Simulation summary

Crystal	Symmetry	System	Functional	Remark	Surface energy [J/m2]	experiment
HfZr2N3	No. 139	(001) surface plane, 6.9-Å-thick slab	MACE-MPA-0 (machine-learned potential)	-	1.38	-
hexagonal Na3Sb	P63/mmc	(0001) surface, 14.3 Å film	SCAN	doubtful: it includes the strain energy of another functional's geometry	0.30	-
RbC8	No. 191	(10-10) surface plane, 17.1-Å-thick slab	DFT-LDA	-	3.03	-
3R-CaSi2	No. 166	(10-11) surface plane, 12.9-Å-thick slab	GGA-PBE	doubtful: it includes the strain energy of another functional's geometry	0.93	-
Cu2InAlO4	No. 164	(10-10) surface plane, 5.3-Å-thick slab	r2SCAN+D3(BJ)-ATM	doubtful: it includes the strain energy of another functional's geometry	0.89	-
tetragonal GeO2	-	(100) surface plane, 4.5-Å-thick slab	DFT-LDA	-	1.31	-
HgTe	I-4m2	(100) surface, 8.8 Å film	GGA-PBE	doubtful: it includes the strain energy of another functional's geometry	0.02	-
Pb6S3SeTe2	No. 10	(110) surface plane, 7.6-Å-thick slab	DFT-LDA	doubtful: it includes the strain energy of another functional's geometry	0.55	-
hexagonal GaP	-	(10-10) surface plane, 13.4-Å-thick slab	GGA-PBE	-	0.64	GaP (F-43m): surface energy 1.5 J/m² (single crystal, (110) face, indentation bend fracture)
Si2GeN4	No. 11	(010) surface plane, 7.5-Å-thick slab	PBE+D3	doubtful: it includes the strain energy of another functional's geometry	2.61	-
CoNi2Si6	No. 139	(100) surface plane, 7.6-Å-thick slab	GGA-PBEsol	doubtful: it includes the strain energy of another functional's geometry	1.75	-
In2AlAs3	No. 156	(11-20) surface plane, 8.5-Å-thick slab	MACE-MPA-0 (machine-learned potential)	-	0.46	-